Calculated properties

Within r²SCAN, Ge$_\text{i}$ migration in Ni$_{3}$Si (Pm$\bar{3}$m) is found to have a QTAIM charge of Ge in the ground-state configuration of 0.24 e, a m_Ge, lowest-energy state of 0 μ_B, a relaxation volume in the lowest-energy state of 22.6 Å^3, a shortest Ge-Ni distance in the lowest-energy state of 2.36 Å and a shortest Ge-Si distance in the lowest-energy state of 2.54 Å.
Ge on Al's site next to Si on Al's site in wurtzite AlN (P63mc) (charge 0, atom: Ge with 3 N at 2.00 to 2.02 Å, part of the defect) was studied in r²SCAN, where its ground-state q$_{Bader}$(Ge) equals 1.00 e.
Sb on Ge's site next to a vacancy of Ge in diamond-cubic Ge (Fd-3m) (at the measured lattice, charge -3, atom: Ge with 3 Ge at 2.45 to 2.46 Å and 1 Sb at 2.66 Å, 2.7 Å from the defect) was studied in r²SCAN, where its ground-state q$_{Bader}$(Ge) equals -0.06 e and its Bader charge difference Δq of Ge (defective minus pristine crystal) equals -0.06 e.
Within r²SCAN, substitutional F on the O site next to substitutional F on the O site in quartz-type GeO$_{2}$ (q = 0) is found to have a q$_{Bader}$(Ge) for one atom 4.5 Å from the defect center of 2.53 e and a q$_{Bader}$(O) averaged over 2 atoms 4.8 Å from the defect center of -1.25 e.
Within r²SCAN, Ge migration by the vacancy mechanism in RhAl (Pm-3m) (on Al's site, paired with a vacancy of Al) is found to have a Bader charge on Ge at the saddle point of 0.38 e, a Ge magnetic moment at the saddle point of 0 μ_B, a relaxation volume ΔV$_{rel}$ at the transition state of 1.8 Å^3, a shortest Ge-Rh interatomic distance at the saddle point of 2.53 Å and a shortest Ge-Al interatomic distance at the saddle point of 2.99 Å.
Ge migration by the vacancy mechanism in ZrC (Fm-3m) (on C's site, paired with a vacancy of C) was studied in r²SCAN, where its Bader charge on Ge at the saddle point equals -0.79 e, its Ge magnetic moment at the saddle point equals 0 μ_B, its relaxation volume ΔV$_{rel}$ at the transition state equals 21.9 Å^3 and its shortest Ge-C interatomic distance at the saddle point equals 1.95 Å.
Within r²SCAN, substitutional F on the C site next to substitutional Ge on the Si site in 4H-SiC (4H polytype, charge +1, on the C site with 4 Si at 1.89 Å and the Si site with 4 C at 1.89 to 1.90 Å, atom: Ge with 3 C at 1.95 to 2.05 Å, part of the defect) is found to have a ground-state q$_{Bader}$(Ge) of 1.03 e.